Compound, Space group, Theory, Mean density of states in a window of roughly ±0.4 eV centred on EF [states/eV per atom]
Sc4SeN3, Pm-3m, LDA, 0.157